{"formula": "orthorhombic cesium potassium gold oxide Cs3KAu2O", "sg": "Immm, No. 71", "xc": "DFT-r2SCAN", "CBM effective mass [m₀]": 0.55}
{"formula": "monoclinic lanthanum copper selenide La6CuSe5", "sg": "C2/m, No. 12", "xc": "r²SCAN+rVV10", "density of states at the Fermi energy [per eV per atom]": 0.56}